| Crystal | Space group | Case | Functional | Remark | Result |
|---|---|---|---|---|---|
| monoclinic ZrO2 | P21/c | Y on Zr's site next to Y on Zr's site, charge 0, atom: Y with 6 O at 2.16 to 2.31 Å, part of the defect | HSE06 ΔSCF on r2SCAN geometries | such values missed their lab check, which had only other elements | Y 3d XPS chemical shift vs. Y on the Zr site (q = -1) 0.48 eV |
| α-quartz GeO$_2$ | P3$_1$21 | Si–Y defect pair (Si$_{Ge}$–Y$_{Ge}$), charge -1, atom: Y with 4 O at 2.10 to 2.12 Å, part of the defect | PBEsol ΔSCF on r2SCAN geometries | such values missed their lab check, which had only other elements | Y 3d XPS chemical shift vs. Y on the Ge site (q = -1) 0.02 eV |